crystal	symmetry	system	method	remark	work function [eV]
monoclinic Ba₃LaS₄(110) surface	P2/c, monoclinic	11.1 Å thick	HSE06	-	1.33
rhombohedral titanium(IV) selenide (TiSe₂)	R3̄m, rhombohedral	2D sheet, 3L	N12	doubtful	5.12
PtBi2Se	R-3m	(11-20) surface, 4.0 Å film	HISS	-	4.51
damiaoite (PtIn₂)	-	(311) facet, 5.8 Å thick	r²SCAN+SOC	-	4.37
tetragonal ZrTi₂C₃(110) surface	I4/mmm, tetragonal	4.4 Å thick	LDA	doubtful	3.85
hexagonal BaRh₂Sn(101̄0) surface	P6₃/mmc, hexagonal	3.9 Å thick	HSE06	-	2.73
monoclinic Rh₃Pt₇(100) surface	C2/m, monoclinic	6.9 Å thick	r²SCAN	-	4.72
Mg2YPd	Cmcm	(001) surface, 4.1 Å film	PBEsol	-	3.07